First-principles data

## ZrTiN2S in P63mc
HSE06 results
atomic volume: 13.2 Å³/atom

## Hf₃SnO₇(010) surface in Pca2₁
r2SCAN results
ionization potential (IP): 5.97 eV

## YTiSi in I4/mmm
r2SCAN results
atomic volume: 20.8 Å³/atom

## LiAlGe₂Se₄ in P2₁/c
HSE06 results
theoretical energy band gap: 2.33 eV

## Al₄Si₃O₁₂ in I-42d
r2SCAN results
G: 123 GPa
Young's modulus (Y): 310 GPa

## layered hexagonal MgMoN₂
r2SCAN results
theoretical energy band gap: 0.84 eV

## SrPt5Ge2 in Immm, (100) surface
r2SCAN results
work function φ: 4.28 eV

## Li₂MgAl₂₀ in I4mm, H at an interstitial site
r2SCAN results
binding energy of an extra hydrogen atom to the host lattice: -0.17 eV
excess volume of the cell with one added H atom over the pristine cell: 3.3 Å3
ΔM_tot of the cell on adding one H atom: 0.00 Bohr magnetons

## Zr₄TaN₅ in I4/mmm
r2SCAN results
compression modulus: 277 GPa

## Ti2P3 in R-3m, (0001) surface, slab: large
BEEF-vdW, on RPBE's structures results
E_ads of CO (BEEF-vdW): -0.62 eV

## CuCrO4 in P-1
r2SCAN+U+rVV10 results
formation energy from the elements: -1.31 eV/atom

## Li₆CdGe₃Te₂Se₄S₄ in Pc
r2SCAN results
atomic volume: 24.1 Å³/atom

## HfPd(010) surface in Cmcm
r2SCAN results
surface energy γ: 1.72 J m⁻²

## Cu₂MgSiTe₄ in Pc
r2SCAN+rVV10 results
theoretical energy band gap: 0.86 eV

## Bi₃MoO₆Cl₃ in P2₁/m
HSE06 results
theoretical energy band gap: 2.32 eV

## Ga4As2O9 in Pmc21, N on O's site
the study of a defect (r2SCAN, against HSE06's band edges) results
formation energy of the defect with the Fermi level at mid-gap, under growth conditions that favour it: 2.65 eV

## La₅Sn₃Se(10-12) surface in P6₃/mcm
LDA results
surface energy γ: 1.01 J m⁻²

## Lu₂C(01-13) surface in P-3m1
r2SCAN results
surface energy γ: 1.13 J m⁻²

## NaCl-type CdS
r2SCAN+rVV10 results
theoretical energy band gap: 0.73 eV
observed: CdS (wurtzite, zincblende): band gap 2.42 eV (300 K, direct)

## BaMg₂Al₂N₄(110) surface in P4/m
r2SCAN results
surface energy γ: 1.18 J m⁻²

## Bi₂BeS₄ in P2₁/c
r2SCAN results
G: 16 GPa
Young's modulus (Y): 41 GPa

## Y2Zr4C3N3 in P-3m1
r2SCAN results
ρ: 6.42 g/cc
E_hull (compound itself excluded from the hull): 3 meV/atom
E_coh: 7.19 eV/atom
density of states at the Fermi level: 0.13 per eV per atom

## ZnHfN2 in P3m1, (11-20) surface, against: water
r2SCAN+rVV10 results
remark: a learned potential puts a cut that couldn't be used 0.16 J/m² lower
E_vac − E_VBM (semilocal DFT): 4.38 eV
depth of the conduction band minimum below the vacuum level in semilocal DFT: 1.75 eV

## ZrNbFe₃Rh(02-21) surface in R3m
r2SCAN results
surface energy γ: 2.33 J m⁻²

## Li₃Ba₃Lu₂ScO₉(110) surface in C222₁
r2SCAN+rVV10 results
E_vac − E_VBM (semilocal DFT): 3.80 eV
depth of the conduction band minimum below the vacuum level in semilocal DFT: 0.58 eV

## Bi₂CdGeS₆ in Pmn2₁
r2SCAN+rVV10 results
atomic volume: 24.5 Å³/atom

## RbK₃Lu₃HfO₇N in Pmn2₁
HSE06 results
theoretical energy band gap: 4.17 eV

## CoRuAl₂ in Fm-3m
RPBE results
remark: on (110)
potential of zero charge (RPBE): -0.14 V
EDL capacitance calculated with the RPBE functional: 17.5 μF/cm²

## ZnP₂O₆N₂H₆ in P-3
HSE06 results
theoretical minimum direct band gap: 6.98 eV

## Ti₂GaSnC in R3m, compare: mixture
RPBE results
volume calculated with the RPBE functional: 16.58 Å³/atom
ΔE_f (RPBE): -0.537 eV/atom

## Cu₂HgSnSe₂S₂ in C2
r2SCAN+rVV10 results
total magnetic moment per atom: 0.00 μ_B/atom

## CuTa₁₂Mo₁₁O₄₈ in P1
r2SCAN+U results
maximum local magnetic moment: 1.71 Bohr magnetons
magnetization: 0.01 T
E(lowest non-FM order) − E(FM): -63 meV per magnetic atom